DFT results

Ba4ICl7 in Pm by DFT (PBEsol) (remark: doubtful: it includes the strain energy of another functional's geometry) => ΔH_mix relative to BaCl2 (Pnma) and BaI2 (Pnma) -0.576 meV/atom